First-principles data

| Crystal | Space group | Case | Functional | Remark | ²⁷Al Fermi contact coupling A_iso [MHz] | ²⁷Al dipolar hyperfine coupling b (A_∥ = a_iso + 2b) [MHz] |
|---|---|---|---|---|---|---|
| wurtzite AlN | P63mc | Zr on Al's site next to interstitial N, charge -1, spin 1/2, about C1 symmetry, nucleus: Al with 5 N at 1.93 to 2.01 Å, 3.76 Å from the atom with the most spin | r2SCAN on HSE06 geometries | this charge is never the stable one; the isotropic part lacks core polarization | 10.5 | 4.58 |